BLYP run on monoclinic Hf6Ta2Si2GeC [C2, no. 5] (remark: doubtful: it includes the strain energy of another functional's geometry) finished: formation energy referenced to the Aem2 phases of Hf3TaSiGe and Hf3TaSiC = 50.01 meV atom⁻¹